Computed values

[r2SCAN] Mg4HfGeO8 in C2/m: CBM effective mass = 0.39 m_e
[HSE06] monoclinic digallium trisulfide, +3.6% biaxial strain in the (001) plane, other dimensions held: CBM effective mass = 0.30 m_e
[r2SCAN] CdSiBr₆ in R3̄: CBM effective mass = 0.35 m_e
[PBEsol] ordered Sr₀.₅Ca₀.₅SnO₃ in P4/mmm: CBM effective mass = 0.21 m_e
[AM05] Cs₄BiPO₅ in Cm: CBM effective mass = 0.95 m_e
[AM05] Na2H2Te in C2/c (remark: doubtful): CBM effective mass = 0.32 m_e
[HLE17] CdZn3S2Se2 in Cmm2, on the lattice of PbZn3S2Se2: CBM effective mass = 0.18 m_e
[PBEsol] ordered CdAl₁.₅Ga₀.₅Se₄ in C2: CBM effective mass = 0.17 m_e
[LDA] ordered AlP₀.₂Sb₀.₈ in R3m, +0.5% biaxial strain in the (0001) plane (remark: doubtful: the gap is so narrow that the bands may be inverted): CBM effective mass = 0.13 m_e
[HSE12s] CS₂ (carbon bisulfide) in P4₂/mnm (remark: doubtful): CBM effective mass = 1.06 m_e
[MS2] fcc Rn: CBM effective mass = 0.38 m_e
[MS1] RaSiCl₆ in R3̄: CBM effective mass = 0.61 m_e
[PBEsol] ordered Ba₂CaSn₀.₅Ge₀.₅Te₄ in C2/m, +4.5% shear strain between [001] and [010] (remark: doubtful: the result may have an error that comes from the set-up or the analysis): CBM effective mass = 0.41 m_e
[HISS] cesium vanadium chloride (CsVCl₆) in C2/m (remark: doubtful): CBM effective mass = 3.48 m_e
[HSE06] AgCdSbS₄ in I4̄, on the lattice of AgCdPS4: CBM effective mass = 0.31 m_e
[PBEsol] Li₂MnSiSe₄ in I4̄2m: CBM effective mass = 1.38 m_e
[PBEsol] Ba₂HfGeO₆ in P4/mmm: CBM effective mass = 0.29 m_e
[rev-vdW-DF2] Zr₂Pt₃SSe₉ in Cm (remark: doubtful: the gap is so narrow that the bands may be inverted): CBM effective mass = 0.67 m_e
[TASK] HfSSe in P63mc: CBM effective mass = 0.63 m_e
[WC] KAsZr₂O₆ in Amm2, at 6 GPa: CBM effective mass = 0.94 m_e
[rVV10] C22H8S6 in P-1, at 0.5 GPa (remark: doubtful: the cell isn't fully relaxed): CBM effective mass = 6.82 m_e
[r2SCAN] ordered MgW₀.₅Mo₀.₅N₂ in P6̄m2: CBM effective mass = 0.61 m_e
[MGGAC] lithium yttrium oxide (LiYO₂) in P4/nmm: CBM effective mass = 0.57 m_e
[MVS] Ga₃BP₄ in I4̄2m, at 12 GPa: CBM effective mass = 0.42 m_e
[mBEEF] ordered Ga₀.₅Al₀.₅Se₀.₈₇₅S₀.₁₂₅ in P3m1: CBM effective mass = 0.31 m_e
[r2SCAN+D3(BJ)] NbSBr₂ in C2: CBM effective mass = 1.88 m_e
[LAK] Ag₂CdSnSTe₃ in Cm, Cm order with 50% unlike pairs: CBM effective mass = 0.10 m_e
[PBEsol] barium copper bismuth sulfide (BaCuBiS₃) in P2₁/m: CBM effective mass = 0.41 m_e
[r2SCAN] ordered Ta₁.₅Nb₀.₅O₃ in P1̄, +2.4% uniaxial strain along [100] (remark: doubtful): CBM effective mass = 1.84 m_e
[HSE06] hexagonal diamond elemental silicon in P6₃/mmc, +1.5% shear strain between [11-20] and [0001] (remark: doubtful): CBM effective mass = 0.27 m_e [experiment: unstrained Si (phase not stated): electron mass = 0.19 m_e (lowest value of the anisotropic mass)]
[PBEsol] Cs₂PdF₃Br in Amm2 (remark: doubtful): CBM effective mass = 2.09 m_e
[rVV10] C₆H₃I₃ in P2₁2₁2₁, at 6 GPa (remark: doubtful: two programs disagree under rVV10): CBM effective mass = 1.03 m_e